Calculated properties

compound  symmetry  system  functional  result
Sr2PdZnN  P4/mmm  -  GGA-PBEsol  resistivity times mean free path, ρλ (in the basal plane) 23.09 10⁻¹⁶ Ω m²; resistivity times mean free path, ρλ (along c) 14.13 10⁻¹⁶ Ω m²; Poisson's ratio (Hill average) 0.260; longitudinal speed of sound in a polycrystal 4.310 km/s; transverse speed of sound in a polycrystal 2.454 km/s; elastic Debye temperature 295.1 K
SrLa2Zn3  P4/mmm  -  GGA-PBEsol  resistivity times mean free path, ρλ (in the basal plane) 16.53 10⁻¹⁶ Ω m²; resistivity times mean free path, ρλ (along c) 24.38 10⁻¹⁶ Ω m²; Poisson's ratio (Hill average) 0.253; longitudinal speed of sound in a polycrystal 3.588 km/s; transverse speed of sound in a polycrystal 2.064 km/s; elastic Debye temperature 230.2 K
palladium (Pd)  -  -0.75% equibiaxial strain in (111)  LDA  resistivity times mean free path, ρλ (in the basal plane) 3.836 10⁻¹⁶ Ω m²; resistivity times mean free path, ρλ (along c) 4.471 10⁻¹⁶ Ω m²; energy relative to the unstrained cell 1.582 meV/atom; mean in-plane stress, positive in tension -2.705 GPa
wolfram (W)  -  uniaxial [111] strain of -0.5%  r2SCAN+rVV10  resistivity times mean free path, ρλ (in the basal plane) 8.621 10⁻¹⁶ Ω m²; resistivity times mean free path, ρλ (along c) 8.625 10⁻¹⁶ Ω m²; energy relative to the unstrained cell 0.340 meV/atom; uniaxial stress, positive in tension -1.631 GPa